Calculated properties

diamond-cubic Ge, Ti in an interstitial position, at the measured lattice, charge +1, spin 3/2, about Td symmetry, nucleus: Ge with 4 Ge at 2.45 Å, 6.19 Å from the atom with the most spin, mean of 12 alike | r2SCAN on HSE06 geometries (remark: the isotropic part lacks core polarization) | isotropic ⁷³Ge hyperfine coupling a: -1.59 MHz | axial ⁷³Ge hyperfine coupling b (A∥ = a + 2b): -0.05 MHz
Re in P6_3/mmc, suspended (0001)-oriented film, 0.22 nm in thickness,, 1 monolayer, 300 K, transport along [11-20] | r²SCAN (remark: not checked against measurements; the relaxation wasn't fully converged; magnetic here, unlike the bulk, perhaps spuriously) | ballistic conductance per width (Fermi level shifted by -0.2 eV): 8.98 G₀/nm | ballistic conductance per width (Fermi level shifted by -0.1 eV): 9.08 G₀/nm | ballistic conductance per width (Fermi level shifted by +0.1 eV): 9.26 G₀/nm | ballistic conductance per width (Fermi level shifted by +0.2 eV): 9.33 G₀/nm
Zr adatom on a free-standing InSe monolayer containing a single top-layer Se vacancy | r2SCAN+rVV10 (remark: this method missed its lab check) | binding energy (at its deepest site, against the free atom, positive if bound): 5.31 eV | energy relative to the free atom (at the transition state for passing through): -3.57 eV | energy relative to bulk Zr (at its deepest site): 0.65 eV | energy relative to bulk Zr (at the transition state for passing through): 2.39 eV | energy relative to an adatom on the pristine sheet (at its deepest site): -3.46 eV | energy relative to an adatom on the pristine sheet (at the transition state for passing through): -1.72 eV
the reaction chd* → cyclo[CH2CHCHCHCHCH]* + H* on Ir(111) precovered with 2.5 Me-amd per nm², 1.61 nm² cell, Me-amd: N,N'-dimethylacetamidinate, chd: 1,3-cyclohexadiene | harmonic transition-state theory on rev-vdW-DF2 (remark: this method missed its lab check on clean surfaces' barriers; may be too fast, as any rise to the separated fragments isn't counted) | log10 of the forward rate constant in s⁻¹ (200 °C): 6.3 | log10 of the forward rate constant in s⁻¹ (300 °C): 7.5 | log10 of the forward rate constant in s⁻¹ (400 °C): 8.3
4H-SiC in P63mc, Al on Si's site next to a vacancy of Si, on the hexagonal site of Si and the quasi-cubic site of Si, net spin 3 μB at charge -2 and 2 μB at charge -3 | HSE06 (remark: the spin is unsure; the pair isn't bound at some charges; such values missed their lab check) | emission width at 0 K (hole capture at charge -3): 0.38 eV
non-polar orthorhombic (Pbcn) Hf0.5Zr0.5O2 with Y on 3.12% of the cation sites and F on 1.56% of the anion sites, stress-free, one quasi-random Zr16Hf15YO63F cell | r2SCAN+rVV10 | effective coordination number of Y: 5.9 | mean bond length of Y: 2.222 Å | effective coordination number of Hf: 5.8 | mean bond length of Hf: 2.081 Å | effective coordination number of Zr: 5.8 | mean bond length of Zr: 2.095 Å
SiO2(101) (α-cristobalite, 4.9 single silanols/nm²), band of the umbrella of CH3 bonded to Al (2 modes per cell) at the reacting site after the step O-SiMe3* + AlMe3 → O-AlMe2* + SiMe4 (earlier: SiMe3(NMe2) binds at O-H and loses NMe2 as HNMe2), cell area 1.6 nm² | rev-vdW-DF2 (remark: not checked against measurements; the product may have lower forms) | infrared intensity (per cell, field normal to the surface): 9.0 km/mol
Re at the metal/ceramic-type coincidence boundary joining Cu(111) to the Si-terminated (111) face of 3C-SiC, Γ = 1/0.72 atoms/nm², 13:9 interface supercell, twisted by 13.9°, SiC lattice strained -1.4% and -1.4% | RPBE (remark: not checked against measurements; an idealized interface, with no sites tried inside the SiC) | segregation energy from a substitutional site in bulk Cu (negative if bound) (most stable site): -1.02 eV
a free-standing (001) film of 6 cation layers cut from β (C2/m) Ga2O3, indexed on a 12.2 × 3.0 × 5.8 Å cell, 2×1 cell, with 1 × (O replaced by 2 Cl) on each face per 37 Å² cell | one-shot HSE06 on r2SCAN+rVV10 orbitals and geometries (remark: not checked against measurements) | surface energy (mean of both faces, relative to the crystal and free HCl and H2O at 0 K): 0.48 J/m2 | energy relative to the bulk β (C2/m) phase and free HCl and H2O at 0 K: 93.0 meV per cation | energy change from the bare film (per O replaced by 2 Cl, taking up HCl and giving off H2O, negative if favorable): -2.249 eV | change in ionisation energy from the bare film (from the bulk band edge, mean of both faces): -1.22 eV
rhombohedral Sb2Te3 in R-3m, Sb-site Nb | r2SCAN+rVV10 with HSE06 band edges (remark: an unsure finite-size correction; a charge may not be stable; such peaks were too low in GaN; this method missed its lab check on levels) | emission peak if radiative (electron capture at charge +1): 0.20 eV
Si dangling-bond defect of the Si_2O≡Si type near the interface of SiO2 on Si(001), 1.2 Å into the Si from interface 1, total charge 0, reaction: Si-F + H2O → Si-OH + HF | HSE06 (remark: one path at one site in one model; an end point may not be fully relaxed; not checked against measurements) | forward barrier: 1.62 eV | reverse barrier: 1.13 eV | reaction energy (final less initial state): 0.50 eV
elementary step NiCl2* → NiCl* + Cl* on NiSi(111) (Ni/Si termination, N(CH3)2 precoverage 3.5 nm⁻²), surface cell area 1.16 nm² | RPBE//rev-vdW-DF2 (remark: the layer rearranges into a higher form than its reference, and a lower one may exist) | reverse activation barrier from the separately adsorbed products: 1.53 eV | energy of the transition state relative to the gas-phase reactant: -1.09 eV | energy of the transition state less that on the clean surface, both relative to the gas: 1.67 eV
amorphous ternary oxide containing indium and gallium in a mole ratio of 3 to 1, O atom (bonded to 4 In; 3.51 Å from the defect) at an O vacancy (charge +2; the missing O was bonded to 4 In; nearest metals In at 2.5 Å, In at 2.6 Å, In at 2.7 Å, In at 2.8 Å and Ga at 2.9 Å) | r²SCAN (remark: not checked against measurements; a learned potential made the glass; without the cell's charged background, about 0.2 eV higher per unit of positive charge; with the core hole its sign may differ) | initial-state O 1s binding-energy shift (relative to its element's mean in the defect-free film): 0.14 eV | initial-state O 1s binding-energy shift (relative to the same atom without the defect): 0.01 eV
baddeleyite-type HfO2, Hf-site Ta neighboring N in an interstitial position, charge -3, spin 1/2, about C1 symmetry, nucleus: O with 3 Hf at 2.04 to 2.19 Å, part of the defect, 3.21 Å from the atom with the most spin | HSE06 | principal ¹⁷O hyperfine value (smallest in size): -4.13 MHz | principal ¹⁷O hyperfine value (middle in size): -4.64 MHz | principal ¹⁷O hyperfine value (largest in size): -17.6 MHz | core-polarization part of the isotropic ¹⁷O hyperfine coupling: 3.44 MHz
F/Si(100)-(2×1) (two F per dimer, one on each atom), one impact of a neutral 25 eV Cl atom, incidence normal to the surface, impact site 0.1 Å from the uppermost Si atom, passing 0.59 Å from F sitting 1.5 Å above the top and 0.10 Å from Si sitting at the top, target at 0 K | r2SCAN molecular dynamics (remark: one trajectory, not a mean) | kinetic energy of the atoms that stay (at the run's end, after 490 fs): 5.11 eV | gain in potential energy (at the run's end, after 490 fs): 8.41 eV | energy carried off by the damping that stands for the surrounding solid (at the run's end, after 490 fs): 11.58 eV
amorphous ternary oxide containing indium and gallium in a mole ratio of 2 to 1, In atom (bonded to 6 O; 3.94 Å from the defect) at an O vacancy holding one H (charge -1; as H on metal; the missing O was bonded to 4 In; nearest metals In at 2.0 Å, In at 2.2 Å, In at 2.4 Å, In at 2.6 Å and Ga at 3.4 Å) | LAK on r2SCAN geometries (remark: such values missed their lab check, which had only other elements; a learned potential made the glass; it may ionize in a larger cell; metals trap two of the electrons, and in HSE06 such forms are almost never as stable as charge +1; includes a lasting rearrangement of the glass) | quadrupole coupling C_Q of ¹¹⁵In: -206 MHz
gas-phase dissociative electron attachment e⁻ + Nb(iPr)Cl4 → Nb(iPr)Cl3 + Cl⁻ | B2GP-PLYP-D3(BJ)//ωB97X-D3(BJ) (remark: not checked against measurements) | thermochemical threshold energy at 0 K: -0.25 eV
zircon (ZrSiO4), Ge in an interstitial position, at the global minimum of its migration energy profile | PBEsol (remark: a rival form or path lies close; not checked against measurements) | lowest principal value of the elastic dipole (positive if it expands the crystal) (charge 0): 12.4 eV | middle principal value of the elastic dipole (positive if it expands the crystal) (charge 0): 16.3 eV | highest principal value of the elastic dipole (positive if it expands the crystal) (charge 0): 23.5 eV
TiN in Fm-3m, free-standing 1.06 nm thick (100) film, 5 atomic layers, with 5.6 O atoms/nm² adsorbed in an ordered layer on the top face, 300 K, current along [011] | r²SCAN (remark: not checked against measurements; partly reconstructed from the ideal cut) | ballistic conductance per width (Fermi level shifted by -0.2 eV): 11.9 G₀/nm | ballistic conductance per width (Fermi level shifted by -0.1 eV): 12.3 G₀/nm | ballistic conductance per width (Fermi level shifted by +0.1 eV): 14.2 G₀/nm | ballistic conductance per width (Fermi level shifted by +0.2 eV): 15.6 G₀/nm
atomic H adsorbed on Al/Ir-terminated IrAl(110) precovered with 2.9 CH2CHCH2 per nm², surface cell area 1.02 nm² | r2SCAN+rVV10//rev-vdW-DF2 (remark: the same calculation in rev-vdW-DF2 missed its lab check on clean surfaces) | formation energy (against H2(g)): -0.83 eV | change in adsorption energy from the clean surface (positive if weaker): -0.09 eV
amorphous ternary oxide containing gallium and zinc in a mole ratio of 1 to 2, Ga atom (bonded to 4 O at 1.86 to 1.92 Å), quenched, defect-free, sample ID 5 | r2SCAN with semicore states (remark: such values missed their lab check; a learned potential made the glass) | quadrupole coupling C_Q of ⁷¹Ga: 25.1 MHz
Cr at the Rh/SiO2 coincidence phase boundary, (111) plane of Rh against the O-terminated (0001) plane of α-quartz SiO2, Γ = 1/0.81 atoms/nm², 13:4 interface supercell, twisted by 13.9°, SiO2 lattice strained -1.5% and -1.5% | r²SCAN (remark: not checked against measurements; an idealized interface, with no sites tried inside the SiO2; the host has moments that may be an artifact; the fracture surfaces are metastable; the bare oxygen-rich face may have a lower form) | free-surface segregation energy from a substitutional site in bulk Rh (negative if bound) (solute on the Rh fracture surface): -0.39 eV
Ti_Al substitutional defect at the Σ7 (321)[-111] symmetric tilt GB in NiAl (CsCl type), solute on the Al site 0.5 Å away from the interface plane, boundary area of 0.92 nm² per solute atom | r²SCAN (remark: not checked against measurements) | segregation energy from a substitutional site in bulk NiAl (negative if bound): -0.12 eV
adatom of Cl on free-standing monolayer ZrNCl (β) | HSE06 (remark: not checked against measurements) | formation energy when neutral (from Cl2 gas): 1.22 eV